DFT results

Mg2CdZn2Te5 in I-4m2, (100)-oriented surface, 4.4 Å thin film
functional: HSE06
ionization energy: 6.0 eV

BiGaO3 in P21/c, (001)-oriented surface, 15.1 Å thin film
functional: HISS+SOC
ionization energy: 6.9 eV

MgGa2SiN4 in I-42m, (100)-oriented surface, 11.4 Å thin film
functional: HSE06
ionization energy: 6.6 eV

NiSi2P3 in Imm2, (100)-oriented surface, 7.0 Å thin film
functional: r²SCAN
ionization energy: 5.5 eV

K2MoO2S2 in C2/c, (001)-oriented surface, 4.1 Å thin film
functional: WC
ionization energy: 5.4 eV

Hf2PtNiSi2 in R3m, (11-20) surface, 8.3 Å film
functional: HSE12s
ionization energy: 4.1 eV

KTlS in P21/m, (100) surface, 11.1 Å film
functional: HSE06
ionization energy: 3.8 eV

SiC, ultrathin sheet
functional: WC
ionization energy: 5.0 eV

In2Al3Sb5 in Imm2, (010) surface, 11.1 Å film
functional: HSE06
ionization energy: 5.1 eV

CaBiO2I in Cmcm, (110) surface, 20.9 Å film
functional: r²SCAN+rVV10
ionization energy: 5.4 eV

stannite CuZn2InS4, (100)-oriented surface, 8.1 Å thin film
functional: PBEsol
ionization energy: 5.0 eV

NaIrS2 in P-3m1, (11-20) surface, 9.1 Å film
functional: LAK
ionization energy: 4.7 eV

AgAsO3 in R-3, (11-20) surface, 9.8 Å film
functional: PBEsol
ionization energy: 6.3 eV

K2NaScF6, (100)-oriented slab, with a thickness of about 12 Å
functional: LDA
ionization energy: 7.1 eV

K2HOCl in P21/m, (010)-oriented surface, 8.3 Å thin film
functional: TM
ionization energy: 4.8 eV

ScOCl, I incorporated on the Cl sublattice in a sheet, 1/8 substitution
functional: rSCAN
remark: doubtful
ionization energy: 7.4 eV

WSSe in Pnma, ultrathin sheet, 2-layer stack
functional: LDA
ionization energy: 5.3 eV

Mg5ZnO6 in P-4m2, (110)-oriented surface, 7.9 Å thin film
functional: HLE16
ionization energy: 6.4 eV

Cd2HgZn2Se5 in R3m, (11-20)-oriented surface, 8.3 Å thin film
functional: r²SCAN+D4
ionization energy: 5.9 eV

BaMgAsH in P3m1, (11-20)-oriented surface, 9.0 Å thin film
functional: r²SCAN
ionization energy: 4.2 eV

CdI2 in P-3m1, ultrathin sheet, 4-layer stack
functional: PBEsol+D3(BJ)
ionization energy: 6.3 eV

CuSbS2 in C2/c, (110)-oriented surface, 4.9 Å thin film
functional: SOGGA
ionization energy: 4.9 eV
experiment: CuSbS2 (phase not stated): ionisation energy = 4.98 eV (surface cleaned in vacuo, thermally treated, XPS)

BaV2F6 in P-31m, (10-11)-oriented surface, 14.3 Å thin film
functional: HISS
remark: not the ground state
ionization energy: 4.9 eV

CdHgSe2 in Cm, (010)-oriented surface, 8.7 Å thin film
functional: HISS
ionization energy: 6.3 eV

Na2Li2PbSb2, (10-11)-oriented slab, approximately 8 Å thick, indexed in the ordered unit cell, with Cu on the outermost Li sites
functional: HSE06
ionization energy: 4.1 eV

ZnIn4P4S in R3m, (11-20)-oriented surface, 8.2 Å thin film
functional: PBEsol+U
ionization energy: 5.3 eV

In2Ga2Se5Te in Cm, sheet, 1 layer
functional: BEEF-vdW
remark: doubtful
ionization energy: 5.9 eV

cubic double perovskite Ba2YNbO6, (110)-oriented surface, 5.9 Å thin film
functional: r²SCAN
ionization energy: 5.2 eV

Al2SbBi, (110)-oriented slab, thickness ≈ 9 Å, As substituted for the outermost Bi
functional: HISS
ionization energy: 5.4 eV

ScInAl2N4 in C2/m, (010)-oriented surface, 6.1 Å thin film
functional: HISS
ionization energy: 5.1 eV

Pb2SSe in Fmmm, (010)-oriented surface, 15.0 Å thin film
functional: PBEsol
ionization energy: 4.4 eV

Cs2CuMnCl6 in I4/mmm, (100) surface, 3.6 Å film
functional: HSE06
ionization energy: 7.1 eV